First-principles data

[hybrid DFT (HSE06)] GaIrSi6 (R-3): calculated least direct gap = 1.43 eV
[hybrid DFT (HSE06)] B3LaO6 (Cc): calculated least direct gap = 7.08 eV, density = 4.71 g/cm³, energy above competing phases = 53 meV/atom; vs observed: B3LaO6 (monoclinic, C2/c): density 4.18 g/cm³ (single crystal)
[hybrid DFT (HSE06)] Se3S (P3121): calculated least direct gap = 2.48 eV
[hybrid DFT (HSE06)] AlKO2 (Pna21): calculated least direct gap = 5.77 eV